Calculated properties

| Compound | Case | Theory | Remark | Result |
|---|---|---|---|---|
| clean TiN (100) facet | reaction [C2H5S2]* + MoCl5 → Cl* + [C2H5S2]MoCl4* at a full inhibitor layer of 1,2-ethanedithiol (bound by ethanedithiol → C2H5S2* + ½ H2; 3.4 per nm²), less one molecule per cell,, lateral cell area 1.78 nm², under 10 Pa of gas | transition-state theory on r2SCAN+rVV10 | not checked against measurements; from a constrained structure, not a true saddle; in the adsorbed product the ligand only bridges to the surface; no saddle was found; other bonds change too; the product can fall back, so it assumes a further step that takes 1 s; the reference layer relaxed to a lower form; with estimated vibrations | log10(r_net / s⁻¹) per site at 250 °C, competing reactions neglected 1.6; log10(r_net / s⁻¹) per site at 400 °C, competing reactions neglected 1.2; log10(r_net / s⁻¹) per site at 550 °C, competing reactions neglected 1.0 |
| amorphous SiO₂ with 4.1 OH per nm² after the reaction O-H* + MoCp2H2 → O-MoH(C₅H₅)₂* + H₂ | reaction MoH(C5H5)2* + H2 → MoH2(C5H5)2* + H* (with that H on an atom that held the fragment, and then MoC10H12 leaves to the gas), lateral cell area 1.45 nm², under 10 Pa of gas | transition-state theory on rev-vdW-DF2//r2SCAN+rVV10 | not checked against measurements; an approximate top, which may be no true saddle; an upper limit; one patch of a glass that a learned potential made; the precursor's own reaction is doubtful; the slab has a lower form | log10(r_net / s⁻¹) per site at 150 °C, competing reactions neglected -10.0; log10(r_net / s⁻¹) per site at 250 °C, competing reactions neglected -7.5; log10(r_net / s⁻¹) per site at 350 °C, competing reactions neglected -5.7; log10(r_net / s⁻¹) per site at 450 °C, competing reactions neglected -4.4 |